At the G0W0@ωB97X-D3(BJ)//ωB97X-D3(BJ) level, gaseous Hguan (name: N,N'-diisopropyl-N'',N''-dimethylguanidine) (remark: not checked against measurements) shows a negative of the energy of occupied level 21 relative to vacuum, counted from the highest, degenerate levels grouped of 21.7 eV, a negative of the energy of occupied level 22 relative to vacuum, counted from the highest, degenerate levels grouped of 22.1 eV, a negative of the energy of occupied level 23 relative to vacuum, counted from the highest, degenerate levels grouped of 22.7 eV, a negative of the energy of occupied level 24 relative to vacuum, counted from the highest, degenerate levels grouped of 24.0 eV, a negative of the energy of occupied level 25 relative to vacuum, counted from the highest, degenerate levels grouped of 24.7 eV and a negative of the energy of occupied level 26 relative to vacuum, counted from the highest, degenerate levels grouped of 27.0 eV.